DFT results

HSE06-D3//r²SCAN+rVV10 run on Co(CO)3(NO) adsorbed on α-cristobalite SiO2(101) with 4.9 single silanols per nm², coverage 0.61 per nm², intact (remark: the same calculation in r2SCAN+rVV10 missed its lab check) finished: adsorption energy (negative if bound) = -0.51 eV
LAK on r²SCAN geometries run on InGaZnO4 (amorphous, quench rate = 3 K/ps), O atom (bonded to 2 In and 1 Zn at 2.06 to 2.11 Å), pristine, quenched model 1 (remark: such values missed their lab check; a learned potential made the glass) finished: quadrupole coupling C_Q of ¹⁷O = 5.31 MHz